- Si, Rh at a substitutional site (RhSi), spin-polarized, total moment 1 μB at charge state 0 and 0 μB at charge state -1: HISS (remark: this method missed its lab check) (0/−) acceptor level above the valence band 1.08 eV, (0/−) acceptor level below the conduction band 0.35 eV [experimental value: Si (Fd-3m): defect level below the conduction band 0.31 eV (for Rh, acceptor, substitutional)]